| Compound | Case | Theory | Remark | Forward intrinsic coercive field (maximum-slope estimate from the switching path) [MV/cm] | E_c,int from the path's maximum slope, backward direction [MV/cm] |
|---|---|---|---|---|---|
| w-Al0.67Sc0.33N:Y with Y at 8.33% of cation sites | ε = +2% (biaxial), (0001) film, Al28Sc16Y4N48 SQS supercell, collective wurtzite-to-wurtzite inversion via the layered-hexagonal geometry | LDA | the same calculation in r2SCAN+rVV10 missed its lab check; real films switch at far lower fields | 10.0 | 10.0 |
| polar orthorhombic (Pca2_1) ZrO2, La on 6.25% of cation sites, Ge on 3.12% of cation sites, compensating O vacancies on 1.56% of O sites | zero stress, single Zr29La2GeO63 SQS cell, homogeneous polarization switching with polar and spacer layers interchanged | PBEsol | the same calculation in r2SCAN+rVV10 missed its lab check; includes an atom's hop to another site; real films switch at far lower fields | 12.1 | 6.5 |
| wurtzite GaN with Zn on 4.17% of the cation sites and O on 4.17% of the anion sites | σ = 0, Ga46Zn2N46O2 SQS (one configuration), homogeneous P reversal, wurtzite → h-BN-like → inverted wurtzite | r2SCAN | the same calculation in r2SCAN+rVV10 missed its lab check; real films switch at far lower fields | 38.2 | 38.0 |
| polar orthorhombic (Pca21) Hf0.5Zr0.5O2 with Y on 6.25% of the cation sites, Ga on 6.25% of the cation sites and compensating vacancies on 3.12% of the O sites | stress-free, one quasi-random Hf14Zr14Y2Ga2O62 cell, uniform polarization reversal through the tetragonal structure | r2SCAN | the same calculation in r2SCAN+rVV10 missed its lab check; the tetragonal structure is distorted; real films switch at far lower fields | 6.8 | 3.1 |
| Al-doped ferroelectric orthorhombic HfO2 (Pca2_1, 12.5% of cation sites) with charge-compensating vacancies on 3.12% of the O sites and the dopants successively filling adjacent cation planes perpendicular to the a axis | mechanically free Hf28Al4O62 cell, single-domain switching by way of Pbcm, oxygen traversing the cation layers | LDA | the same calculation in r2SCAN+rVV10 missed its lab check; real films switch at far lower fields | 17.7 | 12.9 |
| polar orthorhombic (Pca21) ZrO2 with La on 6.25% of the cation sites, Ce on 3.12% of the cation sites and compensating vacancies on 1.56% of the O sites | stress-free, one quasi-random Zr29La2CeO63 cell, uniform polarization reversal with oxygen crossing the cation planes, through Pbcm | r2SCAN+rVV10 | this method missed its lab check; real films switch at far lower fields | 13.4 | 13.7 |
| HfO2 (Pca2₁) doped with Ti at 3.12% of the cation sublattice | zero external stress, single Hf31TiO64 SQS cell, concerted ferroelectric switching by O migration across the cation layers via Pbcm | PBEsol | the same calculation in r2SCAN+rVV10 missed its lab check; real films switch at far lower fields | 17.3 | 17.3 |
| w-GaN:Sc with Sc at 50% of cation sites | σ = 0, Ga24Sc24N48 SQS (one configuration), homogeneous P reversal, wurtzite → h-BN-like → inverted wurtzite | PBEsol | the same calculation in r2SCAN+rVV10 missed its lab check; real films switch at far lower fields | 7.0 | 6.9 |
| AlN (wurtzite), Sc content 41.7% of all cation sites, Sc in alternate (0001) layers only | Al28Sc20N48 cell at zero stress, uniform ferroelectric switching through the h-BN-like structure | PBEsol | the same calculation in r2SCAN+rVV10 missed its lab check; real films switch at far lower fields | 9.4 | 9.4 |
| polar orthorhombic Hf0.5Zr0.5O2 (space group Pca2₁) | (001) epitaxial film, biaxial strain of -3%, alloy modelled by one Hf16Zr16O64 SQS, spatially uniform switching via a tetragonal structure | LDA | the same calculation in r2SCAN+rVV10 missed its lab check; real films switch at far lower fields | 15.4 | 15.4 |
| wurtzite-type AlN with Y substituting 8.33% of the cations in c-axis-oriented columns | Al44Y4N48 cell at zero stress, uniform ferroelectric switching through the h-BN-like structure | LDA | the same calculation in r2SCAN+rVV10 missed its lab check; real films switch at far lower fields | 29.8 | 29.7 |
| vacancy-compensated La-doped Pca2₁ Hf0.5Zr0.5O2, La on 6.25% of cation sites and vacancies on 1.56% of O sites | (001) thin film, in-plane biaxial strain -3%, one Hf15Zr15La2O63 quasirandom supercell, homogeneous ferroelectric switching along the polar/spacer layer-exchange path | PBEsol | the same calculation in r2SCAN+rVV10 missed its lab check; real films switch at far lower fields | 10.7 | 4.4 |
| polar orthorhombic (Pca21) Hf0.5Zr0.5O2 with Gd on 6.25% of the cation sites and compensating vacancies on 1.56% of the O sites | (001) film at +3% biaxial strain, one quasi-random Hf15Zr15Gd2O63 cell, uniform polarization reversal with oxygen crossing the cation planes, through Pbcm | PBEsol | the same calculation in r2SCAN+rVV10 missed its lab check; real films switch at far lower fields | 15.8 | 15.3 |
| HfO2 (Pca2₁) doped with Ti at 6.25% of the cation sublattice | zero stress, single Hf30Ti2O64 SQS cell, homogeneous polarization switching with polar and spacer layers interchanged | r2SCAN | the same calculation in r2SCAN+rVV10 missed its lab check; real films switch at far lower fields | 17.2 | 17.0 |
| vacancy-compensated Y-doped Pca2₁ Hf0.5Zr0.5O2, Y on 6.25% of cation sites and vacancies on 1.56% of O sites | (111) epitaxial film, biaxial strain of +1%, alloy modelled by one Hf15Zr15Y2O63 SQS, spatially uniform switching via a tetragonal structure | r2SCAN | the same calculation in r2SCAN+rVV10 missed its lab check; real films switch at far lower fields | 10.3 | 8.4 |
| w-Al0.83Sc0.17N:La with La at 4.17% of cation sites | σ = 0, Al38Sc8La2N48 SQS (one configuration), homogeneous P reversal, wurtzite → h-BN-like → inverted wurtzite | LDA | the same calculation in r2SCAN+rVV10 missed its lab check; real films switch at far lower fields | 19.8 | 19.9 |
| polar orthorhombic (Pca21) HfO2 with Ba on 3.12% of the cation sites and compensating vacancies on 1.56% of the O sites | (111) film at -2% biaxial strain, one quasi-random Hf31BaO63 cell, uniform polarization reversal through the tetragonal structure | r2SCAN+rVV10 | this method missed its lab check; the tetragonal structure is no minimum here, so the path may pass by others; real films switch at far lower fields | 19.2 | 10.0 |
| AlN (wurtzite), Zr content 18.8% of cation sites, compensating cation vacancies 6.25% of cation sites | σ = 0, Al36Zr9N48 SQS (one configuration), homogeneous P reversal, wurtzite → h-BN-like → inverted wurtzite | LDA | the same calculation in r2SCAN+rVV10 missed its lab check; real films switch at far lower fields | 13.3 | 12.5 |
| polar orthorhombic (Pca2_1) Hf0.5Zr0.5O2, Y on 6.25% of cation sites, Ti on 3.12% of cation sites, compensating O vacancies on 1.56% of O sites | zero external stress, single Zr15Hf14Y2TiO63 SQS cell, concerted ferroelectric switching by O migration across the cation layers via Pbcm | r2SCAN | the same calculation in r2SCAN+rVV10 missed its lab check; real films switch at far lower fields | 16.0 | 18.0 |
| vacancy-compensated Lu-doped Pca2₁ HfO2, Lu on 6.25% of cation sites and vacancies on 1.56% of O sites | unstressed, one Hf30Lu2O63 SQS, uniform polarization inversion, polar → tetragonal → reversed polar | r2SCAN | the same calculation in r2SCAN+rVV10 missed its lab check; the tetragonal structure is distorted; real films switch at far lower fields | 17.1 | 13.8 |
| polar orthorhombic (Pca21) ZrO2 with Lu on 12.5% of the cation sites and Nb on 12.5% of the cation sites | zero external stress, single Zr24Lu4Nb4O64 SQS cell, concerted ferroelectric switching by O migration across the cation layers via Pbcm | r2SCAN+rVV10 | this method missed its lab check; real films switch at far lower fields | 13.8 | 14.1 |
| vacancy-compensated Er-doped Pca2₁ HfO2, Er on 12.5% of cation sites and vacancies on 3.12% of O sites | unstressed, one Hf28Er4O62 SQS, uniform polarization inversion, polar → tetragonal → reversed polar | PBEsol | the same calculation in r2SCAN+rVV10 missed its lab check; real films switch at far lower fields | 9.1 | 3.0 |
| polar orthorhombic (Pca21) HfO2 with In on 6.25% of the cation sites and Nb on 6.25% of the cation sites | zero external stress, single Hf28In2Nb2O64 SQS cell, concerted ferroelectric switching by O migration across the cation layers via Pbcm | r2SCAN+rVV10 | this method missed its lab check; real films switch at far lower fields | 17.1 | 16.8 |
| polar orthorhombic (Pca21) HfO2 with Si on 6.25% of the cation sites | (001) film at -3% biaxial strain, one quasi-random Hf30Si2O64 cell, uniform polarization reversal with the polar and spacer layers swapping roles | r2SCAN+rVV10 | this method missed its lab check; real films switch at far lower fields | 19.6 | 19.5 |
| Zn and Hf co-doped wurtzite GaN (4.17% and 4.17% of cation sites, respectively) | σ = 0, Ga44Zn2Hf2N48 SQS (one configuration), homogeneous P reversal, wurtzite → h-BN-like → inverted wurtzite | r2SCAN+rVV10 | this method missed its lab check; real films switch at far lower fields | 36.4 | 35.5 |
| wurtzite ZnO with Li on 16.7% of the cation sites and B on 16.7% of the cation sites | stress-free, one quasi-random Zn32Li8B8O48 cell, uniform polarization reversal through the layered hexagonal structure | r2SCAN+rVV10 | this method missed its lab check; real films switch at far lower fields | 22.2 | 25.7 |
| vacancy-compensated Sc-doped Pca2₁ ZrO2, Sc on 6.25% of cation sites and vacancies on 1.56% of O sites | (111)-oriented film at 0% epitaxial strain, biaxial, one Zr30Sc2O63 special quasirandom structure, uniform switching through the Pbcm phase, oxygen ions passing through the cation planes | r2SCAN+rVV10 | this method missed its lab check; real films switch at far lower fields | 15.1 | 14.5 |
| polar orthorhombic (Pca21) HfO2 with Mg on 3.12% of the cation sites and compensating vacancies on 1.56% of the O sites | (111) film at -3% biaxial strain, one quasi-random Hf31MgO63 cell, uniform polarization reversal through the tetragonal structure | LDA | the same calculation in r2SCAN+rVV10 missed its lab check; real films switch at far lower fields | 11.5 | 8.0 |
| vacancy-compensated Y-doped Pca2₁ ZrO2, Y on 6.25% of cation sites and vacancies on 1.56% of O sites | (001) epitaxial film, biaxial strain of -1%, alloy modelled by one Zr30Y2O63 SQS, spatially uniform switching via a tetragonal structure | r2SCAN | the same calculation in r2SCAN+rVV10 missed its lab check; real films switch at far lower fields | 7.5 | 5.3 |
| polar orthorhombic (Pca21) Hf0.5Zr0.5O2 with Y on 12.5% of the cation sites and Nb on 12.5% of the cation sites | zero external stress, single Hf12Zr12Y4Nb4O64 SQS cell, concerted ferroelectric switching by O migration across the cation layers via Pbcm | PBEsol | the same calculation in r2SCAN+rVV10 missed its lab check; real films switch at far lower fields | 15.3 | 15.9 |
| wurtzite Al0.67Sc0.33N with Mg on 2.08% of the cation sites and Ti on 2.08% of the cation sites | stress-free, one quasi-random Al30Sc16TiMgN48 cell, uniform polarization reversal through the layered hexagonal structure | PBEsol | the same calculation in r2SCAN+rVV10 missed its lab check; real films switch at far lower fields | 7.5 | 6.8 |
| HfO2 (Pca2₁) doped with Te at 6.25% of the cation sublattice | zero external stress, single Hf30Te2O64 SQS cell, concerted ferroelectric switching by O migration across the cation layers via Pbcm | r2SCAN | the same calculation in r2SCAN+rVV10 missed its lab check; real films switch at far lower fields | 20.0 | 20.0 |